DFT results

[r2SCAN meta-GGA] ZrTi2SnTe8 (P2/m), sheet, 1 layer: workfunction = 5.04 eV
[PBE0@PBE] SnGeS4 (P2/m), sheet, 1 layer: computed VBM–CBM gap = 2.46 eV
[PW91] L21 VCo2Sn(110) surface, film thickness 4.3 Å: surface formation energy = 1.26 J/m2
[HSE06 hybrid DFT] ordered In0.5Ga0.5S (P-6m2), neutral interstitial S, 32 atoms/cell: computed maximum bandgap in the neighbourhood of the Fermi energy = 1.738 eV, computed energy separation between the highest filled and lowest empty states = 1.738 eV
[PBE+D3(BJ)] ordered WVS2.5Te1.5 (Cm), neutral S-site vacancy (site 2 of 5), 24 atoms/cell: mean radial shift ⟨Δr⟩ of the defect's first neighbours (negative if inward) = 0.095 Å, largest displacement magnitude among host-lattice atoms = 0.165 Å
[MACE-MPA-0 (machine-learned potential)] α-Sr2VO4(001) surface, film thickness 18.8 Å: surface formation energy = 0.57 J/m2
[DFT (PBEsol)] Hf4C3N (Pm-3m), C-site B, 1/12 substitution (remark: doubtful: it includes the strain energy of another functional's geometry): substitution energy = 0.93 eV
[DFT-LDA] beta-GaSe (P63/mmc), sheet, 3 layers: cleavage energy Ecl = 0.17 J/m2
[DFT-LDA] SnGe2N4 (P21/m), (010) surface, 6.4 Å film: ionization potential = 6.20 eV
[HSE06 hybrid DFT] ordered BiSbSe1.5Te1.5 (Cm): computed VBM–CBM gap = 0.51 eV
[MACE-MPA-0 (machine-learned potential)] Au-Pb-Bi compound Au4PbBi (F-43m), neutral interstitial Pb, 24-atom supercell, referenced to the pure elements: ΔEf = 1.94 eV
[DFT (PBEsol)] hafnium zirconium nitride (HfZr2N3) (Immm): mass per unit volume = 9.575 g/cm3, average distance from each atom to its closest neighbor = 2.248 Å, unit-cell parameter a = 3.205 Å, b = 4.530 Å, unit-cell parameter c = 9.627 Å, mean nearest-neighbour (NN) distance of hafnium for a coordination number of 6 = 2.242 Å
[DFT (PBE)] rutile vanadium dioxide(001) surface, film thickness 7.1 Å: density of states within about 0.2 eV of the Fermi energy = 0.453 states/eV per atom, spin polarization near EF = 95.09 %, largest atomic spin magnetic moment = 0.740 Bohr magnetons
[HSE06@PBE] MoSSe (P63mc), sheet, 2 layers (remark: doubtful): conduction band minimum below the vacuum level = 4.64 eV
[DFT (PBEsol)] ordered Ga0.8Al0.2P0.2As0.8 (I-4m2): computed VBM–CBM gap = 0.91 eV
[PET-MAD-S 1.6 (machine-learned potential)] WGeSi (I4mm): V/N = 14.2 Å³ per atom
[HSE06 hybrid DFT] In2AlSbAs2(11-20) surface (P3m1), film thickness 8.7 Å: ionization potential = 5.33 eV
[DFT (PBEsol)] Pt-In compound PtIn2 (Fm-3m), Pt-site Ir, 1/8 substitution: density of states within about 0.4 eV of the Fermi energy = 0.423 states/eV per atom
[DFT (PBEsol)] η-AuSn4(010) surface (Ccce), film thickness 11.8 Å: average distance from each atom to its closest neighbor = 2.834 Å, separation of the film's two opposite outermost atomic planes = 8.746 Å, shortest interatomic distance = 2.795 Å
[DFT (PBE)] hcp copper(0001) surface, film thickness 8.3 Å (remark: doubtful: it includes the strain energy of another functional's geometry): surface formation energy = 1.26 J/m2 [measured: Cu (Fm-3m): mean surface energy = 1.65 J/m²]
[optB88-vdW] ordered Sn0.75Si0.25C (P-43m): V/N = 14.9 Å³ per atom
[PBE+D3(BJ)] Ga2SeS (P-3m1), neutral Ga-on-Se antisite, 32-atom cell, from the pure elements: ΔEf = 2.93 eV
[r2SCAN+D3(BJ)] TiBr3Cl (C2) (remark: doubtful: the result may have an error that comes from the set-up or the analysis): electron band mass = 4.47 m_0
[LAK] chalcopyrite BeSiAs2(110) surface, film thickness 7.5 Å (remark: doubtful: it includes the strain energy of another functional's geometry): surface formation energy = 1.01 J/m2
[DFT (PBE)] Pt4Se3S5, sheet (remark: doubtful): conduction band minimum below the vacuum level = 4.43 eV
[DFT (PBE)] Be3CdS2Te2 (R3m): computed maximum bandgap in the neighbourhood of the Fermi energy = 1.380 eV, computed energy separation between the highest filled and lowest empty states = 1.380 eV
[r2SCAN meta-GGA] Zr4Ru2N (Fd-3m), Ti substituting for Zr (6-fold site), 1 in 16: unit-cell parameter a = 12.31 Å, average distance from the impurity site to the 6 nearest atoms = 2.628 Å, atomic volume change ΔΩ/Ω0 = -1.280 %
[HSE06 hybrid DFT] GeSSe, neutral S antisite on the Se site in a sheet, 36 atoms/cell: computed maximum bandgap in the neighbourhood of the Fermi energy = 0.823 eV, computed energy separation between the highest filled and lowest empty states = 0.823 eV
[DFT (PBEsol)] Al2PSb (P-4m2): unit-cell parameter a = 4.105 Å, unit-cell parameter c = 5.828 Å
[PBE+D3] Si3GeSn2 (P3m1), (11-20) surface, 6.2 Å film, hydrogen-capped (remark: doubtful: it includes the strain energy of another functional's geometry): E_surf with the bulk solid and H2 molecules as reference states = 0.306 J/m2
[MACE-MPA-0+D3(BJ) (machine-learned potential)] yttrium niobium oxide (Y3NbO7) (Cmcm): B0 = 166 GPa
[optB88-vdW] rutile molybdenum dioxide(100) surface (P4_2/mnm), film thickness 7.0 Å (remark: doubtful: the run may have ended in a false, metastable or unconverged electronic or spin state): total magnetic moment per atom = 0.28 μB per atom